Crystal & Case & Method & Remark & Isotropic ³³S hyperfine constant [MHz] & Anisotropic ³³S hyperfine parameter b (A∥ = a + 2b) [MHz] \\
\hline
α-quartz silica & Sn-S pair (SnSi–SO), charge -1, spin 1/2, about C1 symmetry, nucleus: S with 1 Si at 2.04 Å and 1 Sn at 2.49 Å, part of the defect, 2.49 Å from the atom with the most spin & PBEsol on HSE06 geometries & the isotropic part lacks core polarization & 38.1 & 30.2 \\
m-hafnium oxide & Sr-S pair (SrHf–SO), charge -1, spin 1/2, on the O site with 3 Hf at a mean 2.08 Å, about C1 symmetry, nucleus: S with 2 O at 2.33 to 2.56 Å, 3 Hf at 2.44 to 2.73 Å and 1 Sr at 2.92 Å, part of the defect and with the most spin & r2SCAN on HSE06 geometries & this charge is never the stable one; the isotropic part lacks core polarization & 53.7 & 59.1 \\